Computed values

Zn5S2SeTe2 (Imm2, #44) by PET-OMat-S+D3(BJ) (machine-learned potential) -> lowest optical phonon at the zone centre (negative if imaginary) 41.71 cm⁻¹